* reaction Al(C₂H₅)I₂* → AlI₂* + C₂H₅* on Al/Cu-terminated η2-CuAl(001) (axes b < c < a): rev-vdW-DF2 (remark: this method puts whole depositions too far uphill) energy change of the surface reaction, each species adsorbed on its own 0.09 eV
* bare m-HfO₂(-111), band of the Hf-N stretch of N bonded to two C and Hf (mixed with the torsion of CH3 bonded to N; one mode per cell) at the reacting site after the step SiMe2(NMe2)2 → SiMe2(NMe2)* + NMe2*, slab model with a cell area of 1.3 nm²: DFT-PBEsol (remark: such values missed their lab check in r2SCAN+rVV10; the product may have lower forms; less sure, as it couples to atoms that were held) harmonic wavenumber 307 cm⁻¹
* amorphous 10:1:1 indium-gallium-zinc oxide, O atom (bonded to 2 In and 1 Ga; 2.40 Å from the defect) at an O vacancy holding one H (charge -1; as H on metal; the missing O was bonded to 3 In; nearest metals In at 1.8 Å, In at 2.2 Å, In at 2.2 Å, In at 2.9 Å and In at 3.6 Å): HSE06 on r2SCAN geometries (remark: such values missed their lab check; a learned potential made the glass; it may ionize in a larger cell; metals trap two of the electrons, and in HSE06 such forms are almost never as stable as charge +1) ¹⁷O quadrupolar coupling constant C_Q 3.68 MHz
* Pca2_1 Hf₀.₅Zr₀.₅O₂(111) ferroelectric capacitor with Rh(111) electrodes under short-circuit boundary conditions, 6 cation planes thick, ordered alloy, fcc Rh strained to fit the film, abrupt single-domain model, polarization counted from cubic fluorite, with 1/2 O removed for each outermost cation at its top interface: TASK on r2SCAN+rVV10 geometries (remark: not checked against measurements; such voltages were far off in lab checks, mostly with the wrong sign) built-in voltage Vbi (top minus bottom electron barrier, D = 0) -0.26 V
* amorphous 2:2:1 indium-gallium-zinc oxide, hydroxyl's O at interstitial H (charge -1; with two electrons trapped on metals): HSE06 on r2SCAN geometries (remark: such values missed their lab check; a learned potential made the glass; some sites may ionize in a larger cell; some sites aren't minima in HSE06; some sites include a lasting rearrangement of the glass; most sites are probably less stable than at charge +1) ¹⁷O NMR quadrupolar coupling magnitude abs(C_Q), averaged over 33 sites 5.44 MHz, min abs(C_Q) of ¹⁷O over 33 sites 1.85 MHz, ¹⁷O NMR quadrupolar coupling magnitude abs(C_Q), highest of 33 sites 7.29 MHz, standard deviation (1σ) of the magnitude of the ¹⁷O quadrupolar coupling constant C_Q over 33 sites 1.11 MHz, mean magnitude of the nuclear quadrupole coupling constant C_Q of ¹⁷O over the 5 sites bonded to 2 In 6.01 MHz
* clean Mo(110), band of the skeletal bend at CH bonded to two C and two Mo (the lower in wavenumber of 2 such; 2 modes per cell) at the reacting site before the step C5H5* → C5H4* + H* (earlier: Cp is adsorbed alone), slab model with a cell area of 1.1 nm²: DFT-PBEsol (remark: not checked against measurements) infrared intensity I⊥ (per cell, field perpendicular to the surface plane) 0.0 km/mol
* TiN (Fm-3m), vacancy-assisted Cd migration, substitutional on the Ti site, paired with V_Ti: DFT-r2SCAN (remark: not checked against measurements; activation energies built on it missed their lab check) 3D migration barrier 3.55 eV, highest saddle-point energy for solute jumps, relative to the most stable solute–vacancy pair 1.28 eV
* additional B atom in a-TaN, avg. over cells, w/o tunneling: RPBE + harmonic transition-state theory on rescaled r2SCAN geometries and vibrations (remark: not checked against measurements; the glass itself settled at a site, which makes this unsure; a most stable site has a host atom moved to another place, and a lower one may have been missed; for H in metallic glasses such barriers are mostly above the measured ones; a learned potential made the glass; may be off by several orders of magnitude) base-10 logarithm of the diffusivity in m²/s at 25 °C -58.2, base-10 logarithm of the diffusivity in m²/s at 100 °C -47.8, base-10 logarithm of the diffusivity in m²/s at 400 °C -29.4
* h-BN (P6₃/mmc), complex formed by Mg on the B site and a H interstitial (Mg_{B}–Hᵢ), at the measured lattice, charge +1, spin 1/2, about C1 symmetry, nucleus: N with 2 B at 1.41 to 1.42 Å and 1 Mg at 1.96 Å, 2.69 Å from the atom with the most spin: r2SCAN on HSE06 geometries (remark: in a test radical the isotropic part was over 25% off the all-electron value) isotropic hyperfine parameter A_iso of ¹⁴N 33.1 MHz, axial part b of the ¹⁴N hyperfine interaction (A∥ = a_iso + 2b) 13.0 MHz
* gaseous IrCp(NCMe), name: (acetonitrile)(cyclopentadienyl)iridium: G0W0@ωB97X-D3(BJ)//ωB97X-D3(BJ) (remark: not checked against measurements) binding energy of occupied level 1 counted down from the HOMO, degenerate levels counted once 7.8 eV, binding energy of occupied level 2 counted down from the HOMO, degenerate levels counted once 8.1 eV, binding energy of occupied level 3 counted down from the HOMO, degenerate levels counted once 8.3 eV, binding energy of occupied level 4 counted down from the HOMO, degenerate levels counted once 10.1 eV, binding energy of occupied level 5 counted down from the HOMO, degenerate levels counted once 10.8 eV, binding energy of occupied level 6 counted down from the HOMO, degenerate levels counted once 11.7 eV
* Ru₂Al₃ (I4/mmm), Pd on the Al site (Pd_{Al}), lowest-energy inequivalent site: DFT-r2SCAN (remark: not checked against measurements) Pd impurity formation energy, referenced to bulk Pd and bulk Al 1.82 eV
* AlH(CH₃)₂* dissociation to Al(CH₃)₂* + H* on the (100) face of Al-terminated RuAl carrying 1.9 PF₃ per nm², periodic surface cell of 1.07 square nanometres: rev-vdW-DF2 (remark: this method missed its lab check on clean surfaces' barriers) reverse Ea relative to isolated adsorbed products 0.49 eV, saddle-point energy with respect to the gaseous reactant -1.24 eV, transition-state destabilisation relative to the clean surface, both energies referenced to the gas (positive = less stable) -0.34 eV
* amorphous oxide of In and Ga in the atomic ratio 2:1, O atom (of a hydroxyl; neighbours Ga at 1.93 Å (which has 5 O), In at 2.21 Å (6 O), Ga at 2.34 Å (5 O); H at 0.983 Å; 0.98 Å from the defect) at interstitial H (charge +1; as a hydroxyl; nearest metals Ga at 2.4 Å, In at 2.6 Å, Ga at 2.8 Å, Ga at 2.9 Å and In at 3.0 Å), convolved with a 1 eV broadening function, energies calibrated on the observed peak of ZnO: LAK with a full core hole on r2SCAN geometries (remark: such values missed their lab check; a learned potential made the glass) oxygen K-edge XAS onset (0.25 Mb cross-section threshold) 533.75 eV, center of gravity of the O K-edge absorption from 528 to 548 eV 539.60 eV, X-ray absorption peak energy Ep (O K edge, 1st of 2 peaks) 537.2 eV, O K-edge XAS peak position (peak 2 of 2) 539.3 eV
* anatase TiO₂(001) with a terminal hydroxyl coverage of 4.7 OH/nm², reaction O-H* + SiH(NMe2)3 → O-SiH(NMe2)2* + HNMe2 (first ligand exchange), 1.28 nm² simulation cell: RPBE//r2SCAN+rVV10 (remark: not checked against measurements) reaction energy from separated reactants to separated products -0.51 eV, energy of the separated products relative to the separated reactants, at the best site found -0.55 eV, energy change from separated reactants to products still adsorbed on the surface 0.20 eV, energy of desorption of the gaseous product -0.70 eV
* Mo-O bond-breaking step in wet etching of MoO₃ (modeled by the MoO₂(OH)-OMoO₂OH cluster) by liquid water, hydrolytic cleavage in neat water with 4 additional explicit waters: ωB97M-V/SMD//B3LYP-D4 (remark: this method missed its lab check; includes the metal's uptake of water; the metal may hold too few waters; forms with a further bridge, which can be much lower, were left out) complexation free energy at 25 °C (reactant complex minus separated reactants) -6.9 kJ/mol, ΔGTS relative to the free reactants for Mo–O bond scission at 25 °C 22.8 kJ/mol, Gibbs free energy change from the separated reactants to the product complex at 25 °C 10.2 kJ/mol
* a shorted capacitor of wurtzite Al0.67Sc0.33N (0001) between Ti-ended TiN(111) electrodes, 8 cation planes thick, ordered alloy with zigzag chains of the rarer cation, rock-salt TiN strained to fit the film, abrupt single-domain model, polarized from bottom to top, with one added N atom in the layer of cation plane 2 from the bottom, one per 55 Å², neutral cell: r2SCAN+rVV10 (remark: not checked against measurements; the electrode is strained by up to 5.6%) uncorrected E_form of the added N (reference N₂, 0 K) 1.51 eV, number of electrons donated by the defect to the bottom electrode's own atoms (Bader analysis) -0.32, Bader electron transfer from the defect to the top electrode atoms -0.02, Bader charge of the added N -1.45 e
* interstitial H in amorphous In-W-Zn oxide (In:W:Zn = 3:1:2), mean over sites: HSE06 + transition-state theory with r2SCAN prefactors (remark: a learned potential made the glass; not checked against measurements) base-10 logarithm of the transition-state-theory rate (per second) for metal-bound H to hydroxyl conversion over the lowest barrier, q = -1, 100 °C 0.8, base-10 logarithm of the transition-state-theory rate (per second) for metal-bound H to hydroxyl conversion over the lowest barrier, q = -1, 250 °C 4.3, base-10 logarithm of the transition-state-theory rate (per second) for metal-bound H to hydroxyl conversion over the lowest barrier, q = -1, 400 °C 6.2
* the reaction Ni(iPr-dad)2* + O* → Ni(CH3CH(CH3)NCHCHNC(CH3)CH3)(iPr-dad)* + OH* on Ni(111), iPr-dad: 1,4-diisopropyl-1,4-diazabutadiene: harmonic transition-state theory on r2SCAN+rVV10//rev-vdW-DF2 (remark: the same calculation in rev-vdW-DF2 missed its lab check on barriers; its magnetic state may differ from rev-vdW-DF2's; close to its periodic image, so may depend on the cell's size) log10(k_rev/s⁻¹) at 300 °C, per site at unit coverages -5.1
* GaAs, complex formed by Si on the As site and a vacant As site (Si_{As}–Vac_{As}), net spin moment: 1 μB for charge -1, 0 μB for charge -2, metastable defect configuration for charge -1: DD-r2SCAN + one-dimensional multiphonon theory with HSE06 coupling (remark: one charge is never the lowest (negative U); the pair isn't bound at some charges; one vibration describes it poorly; such values missed their lab check badly, and real capture can be far faster) direct nonradiative multiphonon electron capture cross section at T = 300 K, initial charge state -1 1.3e-15 cm²
* cubic diamond (C), substitutional Ir impurity (Ir_{C}), charge 0, spin 1/2, about C3v symmetry, nucleus: Ir with 12 C at 1.84 to 2.58 Å, part of the defect and with the most spin: DFT-HSE06 (remark: transition-metal guests' couplings missed their lab check; the orbital term is left out, and may be large; the isotropic part lacks core polarization; in a test radical the isotropic part was over 25% off the all-electron value) anisotropic ¹⁹³Ir hyperfine constant b (A∥ = a + 2b) 52.9 MHz
* Si-Si bond oxidation by H₂SO₅ in water (silicon cluster model SiH₂(SiH₃)-SiH₃), one-step oxidation by 1 molar preassociated etchant with 3 added explicit waters: LC-ωPBE-D3(BJ)/SMD//B3LYP-D4 (remark: this method missed its lab check) log10 of the Eyring rate constant per bond (s⁻¹) at 25 °C and 1 M preassociated etchant -13.1
* MoF6 adsorbed on bare bixbyite In2O3(111), coverage 0.56 per nm², reacted: split into MoOF5 (with O from the surface, on In) and F (on In), 1 Mo-F bond opened: rev-vdW-DF2//r2SCAN+rVV10 (remark: not checked against measurements; other products may be lower) reaction energy for chemisorption from the gas, with reaction at the surface (negative = exothermic) -3.16 eV
* ZrN (Fm-3m), V_Zr–Br complex, Br with 6 N and 4 Zr neighbors: DFT-r2SCAN net Bader charge of bromine -0.60 e, V_Bader(Br) 18.6 Å3
* layered hexagonal (held flat) GaN with Mg on 12.5% of the cation sites and Sn on 12.5% of the cation sites, stress-free, one quasi-random Ga36Mg6Sn6N48 cell: HSE06 on r2SCAN+rVV10 geometries (remark: this method missed its lab check) calculated E_gap (counting any defect levels) 1.9 eV
* fluorine interstitial (F_i) in amorphous Ga-Zn oxide with Ga:Zn = 1:2, site mean, EF set to the CBM, μ = ½E(F₂): HSE06 (relaxed in HSE06) (remark: a learned potential made the glass; not checked against measurements) E_f (q = -1) -3.59 eV
* SiH₂F₂* → SiH₂F* + F* on the Ni/Si-terminated NiSi(010) surface (lattice parameters b < a < c): harmonic transition-state theory on rev-vdW-DF2 (remark: this method missed its lab check on barriers) log10 of the forward rate constant in s⁻¹ at 200 °C 5.1, log10 of the forward rate constant in s⁻¹ at 300 °C 6.5, log10 of the forward rate constant in s⁻¹ at 400 °C 7.4, common logarithm of the reaction probability per molecule striking the surface from the gas at 300 °C -3.3
* Al (Fm-3m), vacancy-assisted Cu migration, substitutional on the Al site, paired with V_Al: DFT-r2SCAN m_Cu at the TS 0 μ_B, saddle-point relaxation volume -5.2 Å3, minimum Cu-Al distance at the transition state 2.47 Å
* beryllium-doped wurtzite ZnO (8.33% of cation sites), (0001) epitaxial film, biaxial strain of -1%, alloy modelled by one Zn₄₄Be₄O₄₈ SQS, spatially uniform P reversal passing through hexagonal BN-like layers: DFT (LDA) (remark: not checked against measurements) ferroelectric switching barrier 307.4 meV per formula unit, E_reversed − E_initial (dopants fixed in place) 0.1 meV per formula unit, spontaneous polarization Ps (half the switched charge along c) 95.1 μC cm⁻²
* amorphous oxide of In and Zn in the atomic ratio 5:1, In atom (bonded to 6 O; 2.51 Å from the defect) at interstitial H (charge -1; as H on metal; nearest metals In at 1.8 Å, In at 2.3 Å, In at 2.5 Å, In at 3.1 Å and In at 3.1 Å): DFT-r2SCAN (remark: such values missed their lab check, which had only other elements; a learned potential made the glass; usually not the lowest form at this charge; includes a lasting rearrangement of the glass) QCC C_Q for In-115 264 MHz, asymmetry ηQ of the quadrupole coupling tensor 0.67
* beta-Si₃N₄, complex formed by C on the Si site and Hf on the Si site (C_{Si}–Hf_{Si}), net magnetization 0 μB (q = 0), 1 μB (q = -1): DFT-HSE06 configuration-coordinate difference ΔQ between the q = 0 and q = -1 equilibrium geometries 1.67 amu^½ Å, peak atomic displacement for the 0/-1 charge-state pair 0.14 Å
* the reaction CH3OH* → CH3O* + H* on Hf/N-terminated HfN(100): harmonic transition-state theory on r2SCAN+rVV10//rev-vdW-DF2 (remark: the same calculation in rev-vdW-DF2 missed its lab check on barriers) log10 of the forward rate constant in s⁻¹ at 200 °C 10.6, log10 of the forward rate constant in s⁻¹ at 300 °C 11.0, log10 of the forward rate constant in s⁻¹ at 400 °C 11.2, log10(k_rev/s⁻¹) at 300 °C, per site at unit coverages -6.1, common logarithm of the reaction probability per molecule striking the surface from the gas at 300 °C 0.0
* (111) face of silicon with all top-layer atoms singly terminated by OH, etch step (*Si)3Si(OH) + HF(g) + HF(g) → (*Si)2SiF(OH) + *SiH + HF(g) (HF breaking the Si-Si back bond, with a second HF as the proton's relay), lateral cell size: 1.15 nm²: HSE06-D3(BJ)//r2SCAN+rVV10 with a CCSD(T) cluster correction (remark: not checked against measurements) total binding energy of the two coadsorbed reactants relative to the free molecules and surface (negative if bound) -1.41 eV, reaction energy from separated reactants to separated products -0.51 eV, relative energy of the adsorbed product state (separated reactants = 0) -0.92 eV